Calculated properties

The silicon vacancy (V_Si) in 4H-SiC (4H polytype, charge -3, spin 1/2, on the quasi-cubic site of Si, about Cs symmetry, nucleus: C with 4 Si at 1.88 to 1.91 Å, 2.91 Å from the atom with the most spin, mean of 2 alike) was studied in HSE06 hybrid DFT, where its carbon-13 contact hyperfine coupling equals 16.5 MHz, its ¹³C anisotropic hyperfine parameter b (A∥ = a + 2b) equals 4.45 MHz, its N↑ − N↓ in the atom's Voronoi cell equals 0.039 electrons, its PAW-sphere s spin population of the atom equals 0.003 electrons and its p-orbital spin population in the atom's PAW sphere equals 0.022 electrons.